compound & symmetry & functional & result \\
\hline
HfTi$_{4}$Ru$_{5}$ & P4/mmm, no. 123 & DFT (r2SCAN) & average interband ε₂ between 800 and 2500 nm 18 \\
NiSnAs & Pmn2$_{1}$, no. 31 & DFT (r2SCAN) & shortest Ni–As distance 2.35 Å; shortest Ni–Sn distance 2.57 Å \\
C8H6ClN2S2 & P21 & r2SCAN+rVV10 & average Bader charge of C 0.14 e; average Bader charge of H 0.06 e; average Bader charge of N -1.35 e; average Bader charge of S 0.71 e; average Bader charge of Cl -0.25 e \\
SnRuTe & P2$_{1}$/c, no. 14 & DFT (r2SCAN) & conduction-band density-of-states effective mass 1.4 mₑ; conduction band effective density of states N$_{c}$ at 300 K 4.3e+19 per cm³; energy distance from the lowest conduction band to the next 0.44 eV; m$_{h}$ 0.70 mₑ; valence band DOS mass 1.7 mₑ; hole effective density of states (Nv) at 300 K 5.4e+19 per cm³ \\